First-principles data

1. La2Pd4GaSi3 in P-4m2: r²SCAN mean Bader basin volume V_Bader of La 20.9 Å3, mean Bader basin volume V_Bader of Pd 20.4 Å3, mean Bader basin volume V_Bader of Ga 15.0 Å3, mean Bader basin volume V_Bader of Si 16.0 Å3